formula	case	functional	remark	result
a-InGaZnO₄ (6.9 OH/nm²)	band of the Ga-O stretch of O bonded to Ga and Si (one mode per cell) at the reacting site after the step O-SiH2(NHtBu)* + H2O → O-SiH2(OH)* + tBuNH2 (earlier: SiH2(NHtBu)2 binds at O-H and loses NHtBu as tBuNH2), cell covering 1.2 square nanometres	r2SCAN+rVV10	not checked against measurements; one small patch, and a learned potential made the glass; the product may have lower forms	infrared intensity (per cell, field normal to the surface) 7.2 km/mol
low-cristobalite SiO₂(101) (single-silanol coverage: 4.9 nm⁻²)	band of the Si-O stretch of OH bonded to Si (mixed with the motion of the slab's own bonds; the higher in wavenumber of 2 such; 2 modes per cell) at the reacting site after the step O-Ru(C5H5)* + HCOOH → O-Ru(O2CH)* + CpH (earlier: RuCp2 binds at O-H and loses Cp as CpH), cell covering 1.6 square nanometres	r2SCAN+rVV10	not checked against measurements; the product may have lower forms	infrared intensity (per cell, field normal to the surface) 85 km/mol
(0001) surface of β-Si₃N₄ bearing 6.0 NH₂ and 6.0 NH per square nanometer	band of the antisymmetric N-H stretch of weakly hydrogen-bonded NH2 bonded to Si (5 modes per cell) at the reacting site before the step Ru(dmbd)(CO)3 → Ru(dmbd)(CO)2* + CO (dmbd = 2,3-dimethylbutadiene), cell covering 1.5 square nanometres	DFT-PBEsol	not checked against measurements	infrared intensity (per cell, field normal to the surface) 38 km/mol
clean Si(001)-(2×1) surface	band of the antisymmetric Si-Cl stretch of Cl bonded to Si (2 modes per cell) at the reacting site after the step SiHCl3(g) → SiCl3* + H* (at the two atoms of one dimer (bare Si and bare Ge)), cell covering 2.4 square nanometres	DFT-PBEsol	not checked against measurements; the product may have lower forms	infrared intensity (per cell, field normal to the surface) 39 km/mol
a-HfO₂ (6.7 OH/nm²)	band of the symmetric C-H stretch of CH3 bonded to Si (3 modes per cell) at the reacting site after the step O-H* + SiMe3(NMe2) → O-SiMe3* + HNMe2, cell covering 1.2 square nanometres	DFT-PBEsol	not checked against measurements; one small patch, and a learned potential made the glass; the product may have lower forms; rough, from few k-points	infrared intensity (per cell, summed over both in-plane directions) 21 km/mol
bare Ru(0001)	band of the C-H stretch of CH3 bonded to Ru and Si (the highest in wavenumber of 3 such; 2 modes per cell) at the reacting site before the step Cl* + SiMe3* → SiMe3Cl (earlier: SiMe3Cl dissociates at its bond to Cl), 1.0 nm² cell	r2SCAN+rVV10	not checked against measurements	infrared intensity (per cell, field normal to the surface) 5.0 km/mol
GaAs(110) passivated with one OH group on every outermost Ga and one H atom on every outermost As	band of the O-H stretch of OH bonded to Ga (the higher in wavenumber of 2 such; one mode per cell) at the reacting site after the step O-H* + SiMe3(NMe2) → O-SiMe3* + HNMe2, cell covering 1.4 square nanometres	r2SCAN+rVV10	not checked against measurements; the product may have lower forms	infrared intensity (per cell, field normal to the surface) 9.6 km/mol
bare (111)-oriented Ir	band of the skeletal bend at N bonded to two C, Ir and Ti (mixed with the skeletal bend at Ti bonded to three Ir and three N; the lower in wavenumber of 2 such; 2 modes per cell) at the reacting site after the step Ti(NMe2)4 → Ti(NMe2)3* + NMe2*, cell covering 1.0 square nanometres	r2SCAN+rVV10	not checked against measurements; the product may have lower forms	infrared intensity (per cell, field normal to the surface) 1.2 km/mol